1. TaNbW2 (P2/m): SG4 volume per atom 16.5 A^3/atom
2. Li1 Se2 Ta1 (P6̄m2): optB88-vdW volume per atom 19.1 A^3/atom